Simulation summary

formula & space group & theory & result \\
\hline
GaNi$_2$Sc$_2$ & No. 71 & r2SCAN meta-GGA & elastic stiffness constant C$_{11}$ 203 GPa; elastic stiffness constant C$_{12}$ 89.8 GPa; elastic stiffness constant C$_{13}$ 92.9 GPa; elastic stiffness constant C$_{22}$ 222 GPa; elastic stiffness constant C$_{23}$ 68.9 GPa; elastic stiffness constant C$_{33}$ 164 GPa \\
BiMgSr$_2$Sb & No. 36 & r2SCAN+rVV10 & elastic stiffness constant C$_{11}$ 79.5 GPa; elastic stiffness constant C$_{12}$ 26.0 GPa; elastic stiffness constant C$_{13}$ 23.8 GPa; elastic stiffness constant C$_{22}$ 59.7 GPa; elastic stiffness constant C$_{23}$ 22.6 GPa; elastic stiffness constant C$_{33}$ 32.6 GPa \\
HfZr2Rh2CuAl3 & Amm2 & r2SCAN meta-GGA & elastic stiffness constant C$_{11}$ 191 GPa; elastic stiffness constant C$_{12}$ 131 GPa; elastic stiffness constant C$_{13}$ 128 GPa; elastic stiffness constant C$_{22}$ 244 GPa; elastic stiffness constant C$_{23}$ 93.6 GPa; elastic stiffness constant C$_{33}$ 244 GPa \\
Au$_2$Ba$_3$Ge$_4$ & No. 12 & r2SCAN meta-GGA & elastic stiffness constant C$_{44}$ 29.9 GPa; elastic stiffness constant C$_{55}$ 32.1 GPa; elastic stiffness constant C$_{66}$ 29.2 GPa; elastic stiffness constant C$_{15}$ -5.8 GPa; elastic stiffness constant C$_{25}$ -8.6 GPa; elastic stiffness constant C$_{35}$ -9.3 GPa \\
ScCa$_4$Te$_5$ & No. 139 & r2SCAN+rVV10 & elastic stiffness constant C$_{11}$ 83.2 GPa; elastic stiffness constant C$_{12}$ 41.3 GPa; elastic stiffness constant C$_{13}$ 13.6 GPa; elastic stiffness constant C$_{33}$ 107 GPa; elastic stiffness constant C$_{44}$ 21.4 GPa; elastic stiffness constant C$_{66}$ 48.1 GPa \\
ScVPt2Sn2 & Pmn21 & r2SCAN meta-GGA & elastic stiffness constant C$_{44}$ 61.4 GPa; elastic stiffness constant C$_{55}$ 58.9 GPa; elastic stiffness constant C$_{66}$ 44.8 GPa \\
AlInNi$_2$ & No. 123 & r2SCAN meta-GGA & elastic stiffness constant C$_{11}$ 203 GPa; elastic stiffness constant C$_{12}$ 131 GPa; elastic stiffness constant C$_{13}$ 125 GPa; elastic stiffness constant C$_{33}$ 202 GPa; elastic stiffness constant C$_{44}$ 85.9 GPa; elastic stiffness constant C$_{66}$ 90.1 GPa \\
NdOF & No. 62 & r2SCAN meta-GGA & elastic stiffness constant C$_{11}$ 163 GPa; elastic stiffness constant C$_{12}$ 78.9 GPa; elastic stiffness constant C$_{13}$ 106 GPa; elastic stiffness constant C$_{22}$ 201 GPa; elastic stiffness constant C$_{23}$ 116 GPa; elastic stiffness constant C$_{33}$ 236 GPa \\